Calculated properties

We ran MS1 on Zr incorporated on the Hf sublattice (Zr(Hf)) in MgZn2-type HfMn2 (1 of 12 replaced) (remark: doubtful: it includes the strain energy of another functional's geometry) and found that its energy of substitution is 5.61 eV.
When a neutral S vacancy (site 2 of 2) in BaHf4S8 (R-3m) (26-atom cell, from the pure elements) is calculated with r2SCAN+SOC (remark: doubtful: it includes the strain energy of another functional's geometry), the formation energy is 4.53 eV.
We ran r²SCAN on tetragonal Hf3S (I-4) and found that its crystal density is 12.58 g/cc, its average nearest-neighbor distance is 2.641 Å, its cell length a is 10.75 Å, its c-axis lattice parameter is 5.190 Å and its average nearest-neighbor distance around S (CN = 9) is 2.744 Å.
We ran vdW-DF-cx on a neutral Fe-on-Ta antisite (Fe(Ta)) (8-fold site) in tetragonal Ta3W2Fe (P4/mmm) (vs. pure elements, 24 atoms/cell) (remark: doubtful: it includes the strain energy of another functional's geometry) and found that its formation energy is 1.56 eV.
When the neutral Ar interstitial (Ar(i)) in trigonal RbGeO6I (P312) (vs. pure elements, 27 atoms/cell) is calculated with PBEsol+D3(BJ) (remark: doubtful: it includes the strain energy of another functional's geometry), the formation energy is 0.79 eV.
When a neutral Hf-on-Ti antisite (Hf(Ti)) in tetragonal HfTiFe2Ir2Ga2 (P-4m2) (vs. pure elements, 32 atoms/cell) is calculated with r²SCAN, the formation energy is 0.33 eV.
When tetragonal Al2SiTe (I-42d) is calculated with MS2 (remark: doubtful: it includes the strain energy of another functional's geometry), the enthalpy of formation is -0.21 eV/atom.
We ran AM05 on a neutral Ca-on-Y antisite in SrCa2YSe4 (P2/m) (32-atom cell) and found that its N(E) within ~0.4 eV of E_F is 0.240 states/eV per atom.
We ran EV93 on a 2D sheet of monoclinic SbSeCl (P21/m) (1L) and found that its direction-averaged hole mass m_h (harmonic mean) is 0.961 mₑ.
When the (11-20) facet of trigonal PtNi2Cu3 (P3m1) (film thickness 7.8 Å) is calculated with PBEsol, the N(E) within ~0.2 eV of E_F is 1.038 states/eV per atom, the electron spin polarization in an energy window around E_F is -46.48 % and the maximum local spin moment is 0.680 μB.
When Mo incorporated on the W sublattice (Mo(W)) (site 4 of 4) in tetragonal NbW7 (P4/mmm) (1 of 28 replaced) is calculated with PBEsol, the energy of substitution is -0.03 eV.
When a (001)-oriented film of copper(II) orthovanadate (Cu3V2O8) (with a thickness of about 12 Å) is calculated with PBEsol+DMFT, the largest persistent d-electron local moment in the paramagnet is 0.932 μB and the largest instantaneous d-shell moment m_inst is 0.993 μB.
We ran PBEsol+DMFT on monoclinic Pt2CoCu4 (C2/m) and found that its largest persistent d-electron local moment in the paramagnet is 1.464 μB, its largest instantaneous d-shell moment m_inst is 1.852 μB and its quasiparticle mass renormalisation is 4.017.
When Na incorporated on the Ca sublattice (Na(Ca)) in tetragonal Ca2Pt3CuGa4 (P-4m2) (1 of 8 replaced) is calculated with GAM (remark: doubtful: it includes the strain energy of another functional's geometry), the energy of substitution is 0.99 eV.
We ran r2SCAN+D3(BJ)-ATM on the (001) facet of monoclinic Sr3Au2Sn2 (C2/m) (film thickness 15.1 Å) and found that its electron work function is 3.34 eV.
We ran PBEsol on the (010) surface of InAl4As3Sb2 (Cm) (6.3 Å film) and found that its surface formation energy is 0.68 J/m^2.